DFT results

L-SbOF was studied in r²SCAN, where its bulk modulus B0 equals 19 GPa.
rhombohedral Rh2Cr3O12 [R-3] was studied in r2SCAN+U, where its bulk modulus B0 equals 35 GPa.
Within r²SCAN, tetragonal MgLa2O4 [P4_2/ncm] is found to have a bulk modulus B0 of 126 GPa.
MnSnN2 [Pna21] was studied in r2SCAN+rVV10, where its bulk modulus B0 equals 140 GPa.
Within PBEsol, orthorhombic VTiB2 [Pmma] is found to have a bulk modulus B0 of 251 GPa.
tetragonal VNbO4 [I4_1md] was studied in r2SCAN+U, where its bulk modulus B0 equals 221 GPa.
cubic ordered Hg0.5Cd0.5In2Se4 [F-43m] was studied in r²SCAN, where its bulk modulus B0 equals 60 GPa.
trigonal Bi2Pb [P-3m1] was studied in r2SCAN+rVV10, where its bulk modulus B0 equals 47 GPa.
rhombohedral TaZr3Sc3N8 [R-3m] was studied in r²SCAN, where its bulk modulus B0 equals 216 GPa.
NaSc4B4O2N [P-3m1] was studied in r²SCAN, where its bulk modulus B0 equals 159 GPa.
tetragonal TlNaTe2 [I-42d] was studied in r2SCAN+rVV10, where its bulk modulus B0 equals 18 GPa.
Mo4BS8Br3 [P-6] was studied in r2SCAN+rVV10, where its bulk modulus B0 equals 35 GPa.
rhombohedral Mn4HgBa6O15 [R32] was studied in r2SCAN+U, where its bulk modulus B0 equals 101 GPa.
cubic Be5Co [F-43m] was studied in r²SCAN, where its bulk modulus B0 equals 154 GPa.
Within r2SCAN+rVV10, cubic AgLiTe [F-43m] is found to have a bulk modulus B0 of 43 GPa.
Within r²SCAN, orthorhombic NbO5As [P2_12_12_1] is found to have a bulk modulus B0 of 54 GPa.
Within r2SCAN+rVV10, orthorhombic Be3ZnSe4 [Pmn2_1] is found to have a bulk modulus B0 of 77 GPa.
Within r²SCAN, cubic ZrRaO3 [Pm-3m] is found to have a bulk modulus B0 of 160 GPa.
tetragonal CdAg2GeTe4 [I-4] was studied in r²SCAN, where its bulk modulus B0 equals 43 GPa.
SrY2O4 [Pnma] was studied in r²SCAN, where its bulk modulus B0 equals 121 GPa.
Within r²SCAN, vasilite (Pd16S7) is found to have a bulk modulus B0 of 144 GPa.
Within r²SCAN, orthorhombic MgYO [Cmce] is found to have a bulk modulus B0 of 59 GPa.
Within r2SCAN+rVV10, monoclinic ordered OsTe0.75Se1.25 [Pm] is found to have a bulk modulus B0 of 148 GPa.
Within r²SCAN, orthorhombic Sn2RhCa [Cmcm] is found to have a bulk modulus B0 of 75 GPa.
Within r²SCAN, trigonal Po2Te [P-3m1] is found to have a bulk modulus B0 of 19 GPa.
Within r2SCAN+rVV10, orthorhombic NdAsSe [Pnma] is found to have a bulk modulus B0 of 77 GPa.
orthorhombic AlZnNOF6 [Pnma] was studied in r²SCAN, where its bulk modulus B0 equals 28 GPa.
Within r²SCAN, Cu3In8GaSe14 [P1] is found to have a bulk modulus B0 of 30 GPa.
L12 Pt3Ga [Pm-3m] was studied in r²SCAN, where its bulk modulus B0 equals 241 GPa.
hexagonal TaHfCAs [P-6m2] was studied in PBEsol, where its bulk modulus B0 equals 213 GPa.
Within r2SCAN+U, monoclinic Mn4Ba7O15 [P2_1/c] is found to have a bulk modulus B0 of 103 GPa.
tetragonal Cd2Si3Se8 [P-4] was studied in r²SCAN, where its bulk modulus B0 equals 30 GPa.